{"compound": "AsCl6CuRb2", "space_group": "Fm-3m, No. 225", "method": "r2SCAN+rVV10", "ΔE_hull [meV/atom]": 18, "atomization energy per atom [eV/atom]": 3.11, "density ρ [g/cm3]": 3.53}